{"formula": "S2 Zr1", "case": "2D form", "xc": "GGA-PBEsol", "electron affinity χ [eV]": 5.3}
{"formula": "MoO2", "case": "sheet, +4% biaxial strain in its plane", "xc": "HSE", "electron affinity χ [eV]": 6.3}
{"formula": "ZrSnS4", "case": "sheet", "xc": "r²SCAN", "electron affinity χ [eV]": 6.3}
{"formula": "YTeI", "case": "sheet, on the lattice of BiTeI", "xc": "HSE", "remark": "doubtful", "electron affinity χ [eV]": 3.9}
{"formula": "Cd1 H4 Mg1 O4", "case": "2D form", "xc": "GGA-PBEsol", "electron affinity χ [eV]": 1.6}
{"formula": "ReNbS2Te2", "case": "sheet, +2.4% biaxial strain in its plane", "xc": "GGA-PBEsol", "remark": "doubtful", "electron affinity χ [eV]": 3.9}
{"formula": "In3GaSe4", "case": "sheet, +4% biaxial strain in its plane", "xc": "HSE06@PBE", "electron affinity χ [eV]": 4.5}
{"formula": "S1 Se5 W3", "case": "2D form, +0.5% in-plane biaxial strain", "xc": "GGA-PBEsol", "remark": "doubtful", "electron affinity χ [eV]": 3.5}
{"formula": "Ga4 S1 Se1 Te2", "case": "2D form, -2% uniaxial strain along the shortest lattice vector", "xc": "GGA-PBE", "remark": "doubtful", "electron affinity χ [eV]": 3.8}
{"formula": "ordered TiS₁.₅Se₀.₅", "case": "2D form, +1% uniaxial strain along the shortest lattice vector", "xc": "revPBE", "electron affinity χ [eV]": 5.7}
{"formula": "Br1 Ge2 I1 P2 Sn2", "case": "2D form, -0.75% in-plane biaxial strain", "xc": "r²SCAN", "remark": "doubtful", "electron affinity χ [eV]": 4.2}
{"formula": "Ge1 Sb2 Te4", "case": "2D form", "xc": "DFT-LDA", "remark": "doubtful", "electron affinity χ [eV]": 5.0}
{"formula": "Te2 W1", "case": "2D form, uniaxial ΔL/L0 = -1.6% along the in-plane direction orthogonal to a shortest lattice vector", "xc": "GGA-PBEsol", "electron affinity χ [eV]": 3.5}
{"formula": "MoSe2", "case": "sheet, +3% biaxial strain in its plane", "xc": "HSE", "electron affinity χ [eV]": 4.3}
{"formula": "Bi2 Ge1 Se2 Te2", "case": "2D form", "xc": "GGA-PBE", "remark": "doubtful", "electron affinity χ [eV]": 4.2}
{"formula": "Hf1 S2", "case": "2D form", "xc": "r²SCAN", "electron affinity χ [eV]": 5.0}